PBEsol predicts that Ge3Si3N8 (space group Imm2, no. 44) has a d_max from Ge to its first coordination shell of 2.001 angstrom.